* zinc blende GaSb (No. 216), interstitial silicon atom (Si_i): hybrid DFT (HSE06) (remark: an unsure finite-size correction; a lower state may be missing; a charge may not be stable; this method missed its lab check on levels) ZPL for capture of a valence-band hole (initial charge state +1) 0.59 eV, d_FC (hole capture, initial charge state +1) 0.26 eV, mean phonon energy ħω for hole capture at q = +1 19 meV, Huang–Rhys factor (lower bound) for hole capture in the +1 charge state 14.0, ΔE_b (classical, nonradiative hole capture, q = +1) 0.10 eV, vertical emission energy for radiative hole capture by the +1 state 0.33 eV
* gas-phase dissociation SnPhCl3⁻ → SnPhCl2⁻ + Cl: ωB97M-V//ωB97X-D3(BJ) (remark: not checked against measurements) ΔE_diss(0 K) 2.32 eV
* clean TiN (100) facet, reaction Ru(EtCp)(dmpd) → Ru(dmpd)* + EtCp* (Ru(EtCp)(dmpd) = (2,4-dimethylpentadienyl)(ethylcyclopentadienyl)ruthenium) at a full inhibitor layer of butylphosphonic acid (bound by BuPO3H2 → PC4H10O3* + ½ H2; 5.6 per nm²), 1.78 nm² surface unit cell, gas-phase pressure of 10 Pa: transition-state theory on optB88-vdW//r2SCAN+rVV10 (remark: not checked against measurements; a surface atom is drawn up, over an unknown barrier; from a constrained structure, not a true saddle; its electronic state is in doubt; with estimated vibrations) log10(k/s⁻¹) from the adsorbed state at 250 °C -92.3
* amorphous Si3N4 with 4.3 NH2 and 4.3 NH per nm², reaction N-H* + Mo(C6H6)2 → N-Mo(C6H6)(C6H6·H)*, 1.16 nm² cell: ωB97M-V//r2SCAN+rVV10 (remark: r2SCAN+rVV10 missed its lab check on barriers; a lower path may exist; a structure isn't fully relaxed; an approximate top, which may be no true saddle; its edge-sharing tetrahedra may be unusually reactive; one patch of a glass that a learned potential made; the slab has a lower form) apparent barrier (transition state vs. separated reactants) 1.31 eV
* first transition state in the aqueous cleavage of the Si-O bond of Si(OH)3-OH by HF, 1 further explicit water, etchant at 1 mol/L, associative path; at this point: Si-F forms and 2 H transfers: ωB97M-V/SMD//B3LYP-D4 Wiberg bond order between the central Si and the leaving O 0.65, partial charge on the central Si from IAO population analysis 1.92 e, intrinsic atomic orbital (IAO) charge of the departing oxygen -0.88 e, forming-bond Si–F Wiberg index 0.29
* CF3C(O)CC(CF3)O adsorbed on Al-terminated θ-CuAl2(001): RPBE//rev-vdW-DF2 (remark: the same calculation in rev-vdW-DF2 missed its lab check) E_f (vs. H2O(g), CH4(g), HF(g), H2(g)) 10.23 eV
* the reaction CH3N(CH)CH3* → CH3N(CH)CH2* + H* on Ir(111): r2SCAN+rVV10//rev-vdW-DF2 (remark: the same calculation in rev-vdW-DF2 missed its lab check) forward activation barrier from the adsorbed reactant 0.82 eV
* C (No. 227), substitutional sodium (Na_C), most stable configuration of each charge state: DD-r2SCAN (remark: the spin is unsure) (+/0) charge transition level above the VBM 1.75 eV, rate of change with pressure of E_T − E_V for the (+1/0) level -1 meV/GPa, pressure coefficient of E_C − ε(+1/0) 6 meV/GPa
* wurtzite-structure AlN containing 8.33 at.% zinc and 8.33 at.% zirconium relative to total cations, (0001)-oriented film at +3% biaxial strain, single Al40Zn4Zr4N48 special quasirandom structure, monodomain: DFT (LDA) (remark: the same calculation in r2SCAN+rVV10 missed its lab check) d33,f along the film normal 12.74 pm/V
* wurtzite Al0.67Sc0.33N with La on 8.33% of the cation sites, (0001) film at -2% biaxial strain, one quasi-random Al28Sc16La4N48 cell, single domain: DFT (r2SCAN) (remark: not checked against measurements) C11 266 GPa, C12 146 GPa, C13 119 GPa, C33 243 GPa, C44 69 GPa
* reaction RuCp2(g) + 9 O2(g) → Ru(s) + 8 CO2(g) + 2 CO(g) + 5 H2(g): optB88-vdW//rev-vdW-DF2 (remark: this method missed its lab check, putting depositions too far uphill) reaction energy without zero-point or thermal corrections -34.67 eV, reaction free energy at 200 °C with each gas at 1 bar -38.33 eV, reaction free energy at 300 °C with each gas at 1 bar -38.94 eV, reaction free energy at 400 °C with each gas at 1 bar -39.58 eV
* Zn(N(CH3)2)(C2H5) adsorbed on W(110): optB88-vdW//rev-vdW-DF2 (remark: the same calculation in rev-vdW-DF2 missed its lab check on binding energies; some starts fell apart, so it may be short-lived) G_ads (harmonic), 10 Pa, 200 °C -1.42 eV, G_ads (harmonic), 10 Pa, 300 °C -1.14 eV, G_ads (harmonic), 10 Pa, 400 °C -0.86 eV
* methylated amorphous SiO2 (a model of SiOCH), with 2.8 Si-CH3 and 1.4 OH per nm², carrying the product of O-H* + Ru(PhEt)(Et-chd) → O-Ru(PhEt)(Et-chd·H)*, reaction Ru(PhEt)(Et-chd·H)* + H2 → Ru(Et-chd·H)(H2)* + PhEt (with further changes of bonds), simulation cell cross-section 1.45 nm²: r2SCAN+rVV10 (remark: a structure isn't fully relaxed; one patch of a glass that a learned potential made; other bonds change too; the slab may have a lower form) length of the new Ru-H bond in the product 1.75 Å
* interstitial Li in amorphous Zr2Al2O7, charge state 0, averaged over the lowest-energy site in each cell: DFT (r2SCAN) (remark: not checked against measurements; a learned potential made the glass; charge or spin leaves the guest in some cells) heat of solution relative to bulk Li -0.82 eV, solution energy relative to a free Li atom -2.39 eV
* Ag at the [001] Σ13 (510) symmetric tilt grain boundary in bcc Mo, Γ = 1/0.76 atoms/nm²: DFT (r2SCAN) (remark: this method missed its lab check) minimum segregation energy over all sites, relative to a substitutional site in bulk Mo (negative if bound) -1.19 eV
* V_O defect in the interface region of a-Al2O3 on a-In3GaZn2O8, 0.6 Å into the amorphous In3GaZn2O8 from interface 2, total charge 0, reaction: the O vacancy + H2 → 2 H on its cations: hybrid DFT (HSE06) (remark: one path at one site in one model; an end point may not be fully relaxed; the path dips below its end; the products have a lower arrangement; not checked against measurements) reverse barrier 1.07 eV, reaction energy, ΔE -0.46 eV